Computed values

formula	space group	method	formation energy from the elements [eV/atom]
Zr3NbSb	C2/m	DFT (r2SCAN)	-0.3
MgMnV5O12	P1	r2SCAN+U	-2.4